Simulation summary

We ran PBEsol on LiIn [Fd-3m] and found that its density of states within about 0.2 eV of the Fermi energy is 0.196 states/eV per atom and its average electron speed at the Fermi level is 6.310 10⁵ m/s. When LaYLu₂O₆ [Pm, monoclinic] (-2% uniaxial strain along [100]) is calculated with r2SCAN (remark: doubtful: the result may have an error that comes from the set-up or the analysis), the d_max from Lu to its first coordination shell is 2.530 Å. We ran HSE06@PBE on a sheet of InSe and found that its computed lowest direct band-gap energy E_dir is 2.475 eV. When Ga₂TeS [P-6m2, hexagonal] is calculated with r2SCAN+rVV10 (remark: without LO-TO splitting), the top zone-centre optical mode is 319 cm-1. When wurtzite BeSe (-3% biaxial strain in the (0001) plane) is calculated with PBEsol, the computed lowest direct band-gap energy E_dir is 3.840 eV. In experiments on unstrained BeSe (zincblende, F-43m), the smallest direct gap is 5.5 eV (direct gap at zone centre). When Na₄Br₃Cl [Pm-3m, cubic] (at 2 GPa) is calculated with PBEsol, the volume is 23 Å^3/atom. We ran PBE on ZnSnO₃ [R3c, rhombohedral] (-0.75% uniaxial strain along [0001]) and found that its computed band-gap energy is 1.1 eV. In experiments on unstrained ZnSnO3 (R3c), the band gap is 3.4 eV. When TiTaRu₂Si₄ [P2/m, monoclinic] is calculated with PBE, the volume is 15 Å^3/atom. We ran PET-OMAD-S+D3(BJ) (machine-learned potential) on CdHgCl₄ [C2/m, monoclinic] and found that its formation energy is -0.9 eV per atom. We ran PBEsol on MgZnO₂ [P4mm, tetragonal] (-0.75% uniaxial strain along [001]) and found that its lowest optical phonon frequency at Γ (imaginary shown as negative) is 98.63 cm-1, its mean high-frequency relative permittivity is 4.193, its long-wavelength refractive index n_∞ averaged over polarisation directions is 2.048 and its birefringence (n_e − n_o) is -0.037. We ran PBEsol0 on Sn₂Ge₂SSe₃ [Pm, monoclinic] (+2.4% uniaxial strain along [100], other dimensions held) and found that its computed lowest direct band-gap energy E_dir is 2.014 eV. We ran LDA on ilmenite-type MgGeO3 [R-3] and found that its G_VRH is 106.8 GPa, its Young's modulus (Voigt–Reuss–Hill average) is 270.1 GPa, its elastic constant C11 is 380.2 GPa, its elastic constant C12 is 148.2 GPa and its elastic constant C13 is 93.50 GPa.